CdZnTe$_{2}$ in P3m1, No. 156 (uniaxial [11$\bar{2}$0] strain of -3%, laterally clamped) was studied in PBE, where its harmonic average of the effective mass of holes over crystal directions equals 0.184 m_0, its strain energy equals 6.248 meV/atom and its uniaxial tensile stress (negative in compression) equals -1.918 GPa.